Computed values

* freestanding (101)-oriented tetragonal ZrO2 (P42/nmc) thin film with a thickness of 6 cation layers, Miller indices for a 3.6 × 3.6 × 5.2 Å cell, 1×2 supercell, unpassivated, 2 Al_Zr + 1 V_O per 91 Å² cell, dopants in the central layers: r2SCAN+rVV10 (remark: not checked against measurements) mean effective co-ordination number of aluminum 4.0, average nearest-neighbor bond length of Al 1.820 Å, average net Bader charge per Al atom 2.50 e, nearest-neighbor Al–Al distance 5.14 Å, closest Al-to-O-vacancy distance 4.06 Å, mean change of the bond vectors well away from the dopants 0.12 Å